Computed values

Q: What does RPBE give for migration of B along a Σ3 [1$\bar{1}$0](112) symmetric tilt grain boundary in fcc-Rh (remark: the same calculation in r2SCAN missed its lab check)?
A: The interstitial B migration energy along [1$\bar{1}$0] is 0.99 eV and the interstitial B migration energy along [11$\bar{1}$] is 2.49 eV.